Li$_{6}$MgTe$_{4}$ (No. 137), (201) surface by r2SCAN → ionization energy 5.0 eV
CaY$_{3}$ZnInSe$_{8}$ (No. 31), (010) surface by r2SCAN+rVV10 → ionization energy 6.0 eV
GaBAs$_{2}$ (No. 122), (102) surface by r2SCAN → ionization energy 5.2 eV
Mg$_{3}$Se$_{2}$S (No. 36), (100) surface by r2SCAN+rVV10 → ionization energy 6.7 eV
CuMg$_{2}$O$_{3}$ (No. 71), (103) surface by r2SCAN+U+rVV10 → ionization energy 5.2 eV
Al$_{2}$SbP (No. 122), (110) surface by r2SCAN → ionization energy 5.5 eV
NaBa$_{4}$AgAs$_{2}$Te$_{2}$ (No. 59), (001) surface by r2SCAN+rVV10 → ionization energy 2.8 eV
Al$_{5}$As$_{3}$S$_{3}$ (No. 33), (010) surface by r2SCAN+rVV10 → ionization energy 6.2 eV